We ran r2SCAN meta-GGA on Au2Pt7Y3 in R-3m and found that its (ρλ)_max (worst transport axis) is 21.2 ×10⁻¹⁶ Ω m².
We ran r2SCAN meta-GGA on Mg2MnNpO8 in Cmmm and found that its manganese site moment is 2.09 Bohr magnetons and its neptunium site moment is 0.07 Bohr magnetons.
When BiPd6Nb in P4/mmm is calculated with r2SCAN meta-GGA, the bulk modulus K is 160 GPa.
We ran r2SCAN+rVV10 on ordered AgI0.25Br0.25Cl0.5 in I-4 and found that its energy separation ΔE to the next valence band is 0.00 eV.
We ran r2SCAN meta-GGA on Ta3ZrMg2N6 in C2/m and found that its CIE L* is 79, its a* is -1, its b* is 9 and its C* value in CIELAB color space is 9.
When ordered Cs0.5Rb0.5PdO2 in Amm2 is calculated with HSE06 hybrid DFT, the computed Eg^dir is 0.36 eV.
We ran r2SCAN meta-GGA on NaYNiH6 in F-43m and found that its zz component of the Ni electric-field-gradient tensor in its principal axis system is 1.25 ×10²¹ V/m², its Ni-site field-gradient asymmetry parameter is 0.00, its absolute value of eQV_zz/h at the nickel nucleus is 4.90 MHz, its highest-frequency Ni NQR line is 2.45 MHz, its zz component of the H electric-field-gradient tensor in its principal axis system is 0.43 ×10²¹ V/m² and its H-site field-gradient asymmetry parameter is 0.73.
We ran r2SCAN meta-GGA on SnPd3La2Ge4 in P-4m2 and found that its atomic volume is 20 Å^3/atom.